First-principles data

r²SCAN molecular dynamics gives one impact of a neutral 25 eV H atom on reconstructed adsorbate-free β-Si3N4(0001) (θ = 0°, aim point 0.1 Å from the topmost Si, impact parameter 0.10 Å to an Si 0.6 Å below the top and 1.66 Å to an N at the top, T = 0 K) (remark: not checked against measurements; the pseudopotentials make the closest collision's repulsion too low; one trajectory, not a mean) a final count N_broken of broken slab bonds of 0.00.